First-principles data

formula	case	theory	remark	result
slab model of the monoclinic Hf0.5Zr0.5O2 (011) surface (P21/c, free-standing, 8 cation layers)	Hf and Zr occupying alternate planes, +1.5% equibiaxial strain, adsorbate-free	r2SCAN+rVV10	not checked against measurements	mean bond length in cation layer 7 (counted from the face with the higher vacuum level) 2.129 Å; mean bond length in cation layer 8 (counted from the face with the higher vacuum level) 2.071 Å
free-standing HfO2 slab (parent phase: polar orthorhombic Pca21, orientation: (011), cation layers: 8)	c-axis polarization, 5 H2O added to each side of the slab, in-plane cell area 37 Å²	r2SCAN+rVV10	not checked against measurements	mean bond length in cation layer 7 (counted from the polarization's positive face) 2.120 Å; mean bond length in cation layer 8 (counted from the polarization's positive face) 2.115 Å
free-standing ZrO2 slab (parent phase: polar orthorhombic Pca21, orientation: (001), cation layers: 8)	polar axis [001], clean surfaces, cell relaxed in plane, unrelaxed areas, surfaces named by the polarization before relaxation	r2SCAN+rVV10	not checked against measurements; the film left that phase as it relaxed, and what it became depends on the search	mean bond length in cation layer 7 (counted from the polarization's positive face) 2.120 Å; mean bond length in cation layer 8 (counted from the polarization's positive face) 2.060 Å